Computed values

crystal; space group; system; method; remark; Be 1s XPS chemical shift vs. Be on the B site (q = -1) [eV]
h-boron nitride; P63/mmc; (C_{B}–Be_{B}) defect complex, at the measured lattice, charge 0, atom: Be with 3 N at 1.53 to 1.59 Å, part of the defect; HSE06 ΔSCF on r2SCAN geometries; such values missed their lab check, which had only other elements; 1.46